Formula	Symmetry	Method	Average distance between Pt and its 12 nearest neighbours [Å]
Fe3Pt2Ni5	P2/m	PBEsol	2.593